PoHgSe2 in C2/m, sheet, 3 layers by r2SCAN+D3(BJ) => mean electron mass 0.33 m_e
GeS2 in P21/c by HSE06+D3(BJ) => mean electron mass 0.71 m_e
CdSiP2 in I-42d by vdW-DF-cx => mean electron mass 0.34 m_e
SnGeSe2Te2 in P1 by optB86b-vdW => mean electron mass 0.29 m_e
BaCuAs in P213 by r2SCAN+SOC => mean electron mass 0.55 m_e
CdGeBr4 in C2/m by hybrid DFT (HSE06) => mean electron mass 0.46 m_e
MgGa2Se2Te2 in P1 by TASK (remark: doubtful) => mean electron mass 0.46 m_e
In2Cu2Hf2SeS5 in Pm by DFT (r2SCAN) (remark: doubtful) => mean electron mass 0.82 m_e
Be8SeO7 in P3m1 by DFT (PBEsol) => mean electron mass 0.60 m_e
Al2TaNbO8 in P2 by DFT (r2SCAN) => mean electron mass 2.04 m_e
Ba4As2Se in Fd-3m by hybrid DFT (HSE06) => mean electron mass 0.40 m_e
Ta2WMoO11 in R3m, isolated sheet, 2 layers thick by optB88-vdW => mean electron mass 0.59 m_e